Simulation summary

We ran HSE03 on hexagonal SnSeTe (P6₃mc) (on the lattice of MoSeTe) and found that its calculated E_gap is 0.00 eV.
We ran PBE on GdMn2Sb2 (P-3m1) and found that its D(E_F) is 1.730 states/eV per atom, its near-E_F spin polarization is -75.25 % and its highest spin magnetic moment among all atomic sites is 6.797 μB.
When trigonal W₂Mo₂S₇Se (P3m1) (at 2 GPa) is calculated with r2SCAN+D3(BJ), the lattice parameter a is 3.168 angstrom, the c is 24.25 angstrom, the density is 6.797 g cm⁻³, the ⟨d_NN⟩ is 2.407 angstrom, the min. S–1NN distance is 2.395 angstrom and the maximum distance from S to its first-shell neighbors is 2.402 angstrom.
When hexagonal BeReN₂ (P6₃/mmc) is calculated with r2SCAN, the V/N is 8.3 Å3/atom.
We ran r2SCAN+rVV10 on trigonal Mo₄SSe₄Te₃ (P3m1) (+3% biaxial strain in the (0001) plane) and found that its strain energy E_s is 22.89 meV atom⁻¹ and its average in-plane stress (tensile positive) is 5.339 GPa.
We ran optB88-vdW on rhombohedral WSTe (R3m) and found that its V/N is 22.2 Å3/atom.
When orthorhombic Lu₄Ni₂C₅ (Pmm2) is calculated with PBE, the lattice parameter a is 3.514 angstrom, the lattice parameter b is 11.39 angstrom and the c is 3.641 angstrom.
We ran MACE-MPA-0 (machine-learned potential) on monoclinic ordered Sn₀.₅Si₀.₅O₂ (P2) and found that its bulk elastic modulus is 35 GPa.